Q: What does r²SCAN give for rhombohedral Sc$_{3}$Rh$_{4}$Cu (space group R$\bar{3}$m, #166) (remark: metallic, and in good metals electrons carry most of the heat)?
A: The bulk over shear modulus is 3.01, the longitudinal sound speed is 5.27 km/s, the transverse sound speed is 2.53 km/s, the mean sound speed is 2.84 km/s, the Debye temperature is 340 K and the minimum lattice thermal conductivity is 0.93 W/(m K).

Task: estimate the r²SCAN result for monoclinic YAu$_{11}$Ga (space group C2/m, #12).
Answer: nearest neighbours (Au–Ga) 2.56 Å, nearest neighbours (Au–Au) 2.72 Å and nearest neighbours (Y–Au) 3.28 Å

Q: What does r²SCAN give for orthorhombic SrYGa (space group Cmcm, #63)?
A: The electrons per atom (filled shells, Y 4d) is 2.0, the band centre from the Fermi level (filled shells, Y 4d) is -1.45 eV, the electrons per atom (filled shells, Ga 4s) is 1.2, the band centre from the Fermi level (filled shells, Ga 4s) is -6.12 eV, the electrons per atom (filled shells, Ga 4p) is 2.5 and the band centre from the Fermi level (filled shells, Ga 4p) is -1.88 eV.

Task: estimate the r²SCAN result for cubic PuNi$_{4}$Cd (space group F$\bar{4}$3m, #216).
Answer: states at the Fermi level 0.89 per eV per atom